Calculations on N on O's site in amorphous In-Ga-Zn oxide (In:Ga:Zn = 2:1:3) (charge +1, as N bonded to an O, with O bonded to Zn at 1.96 Å, Zn at 2.13 Å, Zn at 2.25 Å, and N bonded to Ga at 1.94 Å, Zn at 1.97 Å) with DFT-r2SCAN (remark: a learned potential made the glass) yield a d(O–N) of 1.533 angstrom, a harmonic wavenumber of the highest localised defect vibration (host immobilised) of 735 1/cm, a Bader charge of that O of -0.90 e and a Bader charge of that N of -0.86 e.
With r²SCAN+rVV10, we obtain for the etch step *MoOCl2 + *Cl → MoOCl3(g) (the Mo is an adatom, and takes Cl from the terrace) on Cl-covered Mo(110) (5.4 Cl atoms per nm² on the terrace) (surface unit cell of 1.12 nm²) (remark: the open-shell product is less sure) a ΔZPE for the step to the separated products of -0.04 eV.
With DFT-PBEsol, we obtain for monoclinic P21/c Hf0.5Zr0.5O2 doped with 18.8% Sn on the cation sites (no applied stress, one SQS realization with cell contents Hf13Zr13Sn6O64) a mean strain-clamped static permittivity, electronic plus ionic of 19.7, a lowest principal clamped static permittivity ε^S of 15.9, an ε2^S (static, ε1^S ≤ ε2^S ≤ ε3^S, principal values) of 19.9 and a maximum principal static dielectric constant, strain-clamped of 23.2.
Calculations on 2H-MoS2 (P63/mmc) with a substitutional P_S density of 7.7×10²⁰ cm⁻³ (2.08% of the S sublattice) (bulk layered host at its undoped r2SCAN+rVV10 lattice constants, regularly spaced neutral dopants, without spin-orbit effects) with LAK on r²SCAN+rVV10 geometries (remark: the same calculation in HSE06 missed its lab check) yield an optical effective mass of the valence-band holes of 0.887 mₑ and a plasma energy Ep without background dielectric screening of 1.09 eV.
With rev-vdW-DF2, we obtain for the band of the bend of NH bonded to two Si (the lower in wavenumber of 2 such; one mode per cell) at the reacting site before the step N-H* + Hf(NEtMe)4 → N-Hf(NEtMe)3* + HNEtMe on β-Si3N4(0001) with NH2 and NH coverages of 6.0 and 6.0 nm⁻² (1.5 nm² supercell) (remark: such values missed their lab check in r2SCAN+rVV10) a harmonic frequency of 785 1/cm.
Calculations on the reaction Hf(OtBu)4 → Hf(OtBu)3* + OtBu* (Hf(OtBu)4 = tetrakis(tert-butoxo)hafnium) at a full inhibitor layer of acetic acid (bound by AcOH → C2H3O2* + ½ H2; 7.4 per nm²) on bare tungsten(110) (1.48 nm² surface unit cell) with optB88-vdW//r²SCAN+rVV10 (remark: not checked against measurements; a surface atom is drawn up, over an unknown barrier; from a constrained structure, not a true saddle; the inhibitors move aside, over an unknown barrier) yield a transition-state energy referenced to the reactants at infinite separation of 7.12 eV, a barrier height measured from the adsorbed state of 8.15 eV and a ΔETS = ETS(with inhibitor) − ETS(without inhibitor), best site on each surface of 9.54 eV.
With r²SCAN+rVV10, we obtain for a Hf atom (in C9H21HfO3; bonded to 3 O, and to 2 O of the surface) of the adsorbed product of the step O-H* + Hf(OiPr)4 → O-Hf(OiPr)3* + iPrOH on hydroxylated m-HfO2(-111) slab with 2.3 singly coordinated and 2.3 bridge-bonded OH groups per nm² of surface (0.76 nm⁻² coverage) (remark: the product may have lower forms) a smallest bond length d(Hf–O) of 1.94 angstrom, a distance from Hf to its farthest bonded O neighbor of 2.07 angstrom, a smallest r(Hf–O) to a substrate atom of 1.92 angstrom, a d_max(Hf–O) to the surface of 2.15 angstrom and a height h above the top non-H atom of the adsorbate-free slab of 0.8 angstrom.
Calculations on SiMe(OMe)3 adsorbed on hydroxylated α-Al2O3(0001), with 15.3 bridging OH per nm² (0.73 intact molecules per nm²) with r²SCAN+rVV10 (remark: not checked against measurements) yield an energy of adsorption, negative when adsorption is favorable of -0.86 eV.
With harmonic transition-state theory on rev-vdW-DF2, we obtain for the reaction CH2NH2* → CH2NH* + H* on Al/Ir-terminated IrAl(110) (remark: this method missed its lab check on barriers) a log10(k1/s⁻¹), forward step, T = 200 °C of 4.8, a log10(k1/s⁻¹), forward step, T = 300 °C of 6.2, a log10(k1/s⁻¹), forward step, T = 400 °C of 7.2 and a common logarithm of the rate constant of the back reaction in s⁻¹ per site, at 300 °C and unit coverages of 3.0.
With rev-vdW-DF2//r²SCAN+rVV10, we obtain for the reaction W(CO)6 → W(CO)5* + CO* at a full inhibitor layer of butanethiol (bound by BuSH → C4H9S* + ½ H2; 5.6 per nm²), less one molecule per cell, on bare TiN(100) (1.78 nm² cell) (remark: not checked against measurements; a structure isn't fully relaxed; an unconfirmed saddle; the reference layer relaxed to a lower form) a barrier height measured from the adsorbed state of 3.07 eV.
With r²SCAN with semicore states, we obtain for an O atom (bonded to 2 In and 2 Ga at 1.88 to 2.38 Å) in amorphous InGaZnO4 (defect-free, quenched sample 6) (remark: such values missed their lab check; a learned potential made the glass) a nuclear quadrupole coupling constant C_Q of ¹⁷O of -3.31 MHz.
With r²SCAN+rVV10, we obtain for polar o-ZrO2 with 18.8% of the cations replaced by Dy and 4.69% of the O sites left vacant as compensation (mechanically free, single Zr26Dy6O61 SQS, monodomain, long axis as 1, polarization as 3, sign of P taken from the fluorite reference) (remark: not checked against measurements; the polar phase is strongly distorted; a more distorted form of the stress-free polar phase is lower) an elastic stiffness coefficient c44 (Voigt notation) of 64 GPa, an elastic stiffness coefficient c55 (Voigt notation) of 56 GPa and an elastic stiffness coefficient c66 (Voigt notation) of 73 GPa.
Calculations on a surface Ru atom (bonded to O and 9 Ru, and to Si of the adsorbate; 1.2 Å below the adsorbate-free surface's top heavy atom; one of 2 alike) beside reacted Si2Cl6 (split into Cl4Si2 (on O and Ru) and 2 × Cl (on Ru)) on O-precovered Ru(0001) (0.25 ML, hcp sites, 2×2) (0.99 nm⁻² coverage) with r²SCAN ΔSCF on r²SCAN+rVV10 geometries (remark: its lab check passed, but had no case like this; other products may be lower) yield an EB(Ru 3d5/2) (EF = 0, calibrated to one experimental line) of 279.74 eV, a Ru 3d5/2 binding energy shift relative to the substrate peak of -0.26 eV, a Ru 3d5/2 BE shift from the substrate line (initial-state part only) of -0.22 eV and a final-state term of ΔEB(Ru 3d5/2) relative to the substrate peak of -0.04 eV.
With rev-vdW-DF2//r²SCAN+rVV10, we obtain for the reaction GaCl2* + F* + HCl(g) → GaCl3* + HF(g) at a top Ga atom (originally bonded to 6 F) on sixfold-coordinated site on GaF3(01-12) (surface unit cell of 2.01 nm²) (remark: not checked against measurements; a state may be metastable) a ΔE_rxn for the ligand-uptake step of 0.50 eV.
Calculations on gaseous PtF⁻ (singlet, anion of: platinum monofluoride) with ωB97X-D3(BJ) yield a ZPE of 0.033 eV and a harmonic vibrational frequency of 538 1/cm.
Calculations on the reaction CH3N(C)CH2* → CH3NC* + CH2* on Al/Co-terminated CoAl(110) with RPBE//rev-vdW-DF2 (remark: not checked against measurements) yield a reaction energy relative to isolated adsorbed species, without coadsorbate interactions of -0.17 eV.
With DFT-r2SCAN, we obtain for V on Ge's site at the I3 (T2) stacking fault on (0001) in Ge [P63/mmc] (charge +1) (remark: not checked against measurements; the charge may not stay on the guest) an E_seg at the site nearest the fault plane, negative for binding of 0.064 eV and a minimum segregation energy among sites near the fault, negative if attractive of 0.032 eV.
Calculations on an O atom (bonded to 1 Ga and 3 Zn; 2.98 Å from the defect) at an O vacancy (charge 0; the missing O was bonded to 2 Ga and 1 Zn; nearest metals Ga at 1.4 Å, Ga at 1.6 Å, Zn at 1.7 Å, Zn at 3.3 Å and Zn at 3.4 Å) in a-GaZnO (Ga:Zn = 1:5) with DFT-r2SCAN (remark: such values missed their lab check; a learned potential made the glass; the sign means little, as η is near 1) yield a nuclear quadrupole coupling constant C_Q of ¹⁷O of -1.94 MHz and an EFG asymmetry parameter η of 0.97.
With DFT-r2SCAN, we obtain for an In atom (bonded to 5 O; 3.87 Å from the defect) at interstitial H (charge +1; as a hydroxyl; nearest metals Ga at 2.4 Å, In at 2.7 Å, Ga at 3.0 Å, Ga at 3.0 Å and In at 3.1 Å) in a-InGaO (In:Ga = 1:1) (remark: not checked against measurements; a learned potential made the glass; without the cell's charged background, about 0.2 eV higher per unit of positive charge; with the core hole its sign may differ) an initial-state chemical shift of the In 1s binding energy from its mean in the defect-free film of 0.53 eV and an In 1s BE shift (initial state only, same atom, defective minus pristine) of 0.29 eV.
With a collision-limit estimate on r²SCAN-D4//PBE0-D3(BJ) with Lindemann falloff, we obtain for the gas-phase reaction SiCl2 → SiCl + Cl (remark: not checked against measurements) an upper-limit log10 k (k in s⁻¹) at 300 °C with 100 Pa of N2 as bath gas of -29.2.
Calculations on wurtzite Al0.67Sc0.33N alloyed with Gd at 8.33% of the cation sites (0 GPa, Al28Sc16Gd4N48 quasirandom supercell, single configuration, one polar domain) with DFT-PBEsol (remark: not checked against measurements) yield an elastic stiffness coefficient c11 (Voigt notation) of 260 GPa, an elastic stiffness coefficient c12 (Voigt notation) of 144 GPa, an elastic stiffness coefficient c13 (Voigt notation) of 129 GPa, an elastic stiffness coefficient c33 (Voigt notation) of 179 GPa and an elastic stiffness coefficient c44 (Voigt notation) of 88 GPa.
Calculations on a C atom (in C3H8N; bonded to 2 H, N and C; one of 2 alike) of reacted Hf(NEtMe)4 (split into C6H16HfN2 (on O and Si) and 2 × C3H8N (on Si)) on dried amorphous SiO2, with strained, exposed Si and 1.4 free OH per nm² (coverage 0.69 per nm²) with r²SCAN on r²SCAN+rVV10 geometries (remark: one small patch, and a learned potential made the glass; the surface is metastable, as it has a lower form; other products may be lower) yield a Bader charge on C in the ground state of 0.43 e, an atoms-in-molecules (AIM) charge on C with the core vacancy present and its charge counted of -0.73 e, a Bader electron gain ΔN of the adsorbate in response to core ionization (overestimates the transferred charge) of 0.09 and an initial-state C 1s CLS range over like atoms (max − min) of 0.21 eV.
Calculations on gaseous MeCp⁺ (triplet, cation of: methylcyclopentadienyl radical) with ωB97X-D3(BJ) (remark: a ground state's spin is unsure) yield a Hirshfeld charge of the CH3 group of 0.19 e, a Hirshfeld partial charge on the carbon bearing no hydrogen of 0.10 e, a lowest sum of Hirshfeld atomic charges over one CH group of 0.17 e, a max. signed Hirshfeld charge on one CH group of 0.18 e, a Hirshfeld spin density on the CH3 group of 0.08 and a Hirshfeld spin density on the carbon bearing no hydrogen atoms of 0.35.
Calculations on the gas-phase dissociative electron attachment e⁻ + SnMe3Br → SnMe2Br⁻ + CH3 with r²SCAN-D4//ωB97X-D3(BJ) (remark: not checked against measurements) yield a 0 K thermochemical limit for the reaction of 0.35 eV.
With PBEsol + dilute-defect thermodynamics, we obtain for Si on Ni's site in Ni2Si [Pnma] (site of multiplicity 4 and symmetry .m., lowest such form found) (remark: not checked against measurements) an effective formation energy at 300 °C in the stoichiometric crystal of 2.33 eV, an Arrhenius formation energy at 300 °C in Ni-rich material (0.2 at.% excess Ni) of 3.24 eV and an Arrhenius formation energy at 300 °C in Si-rich material (0.2 at.% excess Si) of -0.06 eV.
Calculations on Al/Sc-terminated Al3Sc(111) with adsorbed O2 with RPBE//rev-vdW-DF2 (remark: the same calculation in rev-vdW-DF2 missed its lab check on binding energies; some starts fell apart, so it may be short-lived) yield a ΔG_ads (harmonic approximation, 200 °C, 10 Pa) of -1.68 eV, a ΔG_ads (harmonic approximation, 300 °C, 10 Pa) of -1.44 eV and a ΔG_ads (harmonic approximation, 400 °C, 10 Pa) of -1.20 eV.
With LAK ΔSCF on r²SCAN geometries, we obtain for an O atom (neighbours Ga at 1.86 Å (which has 4 O), Ga at 1.90 Å (5 O), Ga at 1.90 Å (5 O); 2.41 Å from the defect) at interstitial H (charge -1; as H on metal; nearest metals Ga at 1.5 Å, Ga at 1.8 Å, Ga at 3.0 Å, Ga at 3.1 Å and Ga at 3.2 Å) in a-GaZnO (Ga:Zn = 5:1) (remark: not checked against measurements; a learned potential made the glass; usually not the lowest form at this charge; without the cell's charged background, about 0.2 eV higher per unit of positive charge) an O 1s chemical shift in binding energy, referenced to the average of all O sites in the defect-free film of -0.61 eV.
With scalar-relativistic LDA, we obtain for the S + Zn system (two neutral atoms in free space) (lowest potential curve found, separated-atom asymptote set to zero) (remark: not checked against measurements) a two-body interaction energy at 0.2 Å separation of 9074.3 eV, a two-body interaction energy at 0.25 Å separation of 5663.0 eV, a two-body interaction energy at 0.3 Å separation of 3669.0 eV, a two-body interaction energy at 0.35 Å separation of 2459.9 eV, a two-body interaction energy at 0.4 Å separation of 1715.6 eV and a two-body interaction energy at 0.45 Å separation of 1243.0 eV.
Calculations on O_i in a-In-Ga-O (In:Ga = 1:2) (at a site where it rests at charge 0 as a peroxide ion, with O bonded to Ga at 1.82 Å, and O bonded to Ga at 1.81 Å, Ga at 2.22 Å, Fermi level at the conduction band minimum, against ½O2) with DFT-r2SCAN (remark: a learned potential made the glass; not checked against measurements, and a related check on crystals missed; a single hole may be bound too weakly; one site in one model; includes a lasting rearrangement of the glass; a lower form of another sort isn't counted; the holes would rather be in the valence band) yield an energy of formation for charge state -1 of 0.24 eV.
Calculations on the exchange of a solute Ge atom with a neighboring Ir vacancy in Ir [Fm-3m] (jump vector (0, 0.5, 0.5) in fractional coordinates, jump length 2.72 Å) with DFT-r2SCAN (remark: not checked against measurements) yield an activation barrier for the jump of 0.16 eV.
Calculations on Li2MgTl [Fm-3m] (after r2SCAN structural relaxation) with DFT-PBEsol yield a mean Fermi velocity vF of 10.2 ×10⁵ m/s.
With DFT-r2SCAN, we obtain for substitutional Y on the Si sublattice paired with a single Si vacancy in YSi [Cmcm] (remark: this method missed its lab check on diffusion in compounds; uses lower magnetic states in which it wasn't relaxed) a migration barrier along the a axis of 3.48 eV, a total activation enthalpy of diffusion along [100], ΔHf + ΔHm, at stoichiometry and 300 °C of 8.73 eV, a migration barrier along c of 2.48 eV, an activation energy for diffusion along c (formation + migration), stoichiometric crystal at 300 °C of 7.72 eV and a migration barrier along the c axis relative to the lowest metastable state on the path of 1.10 eV.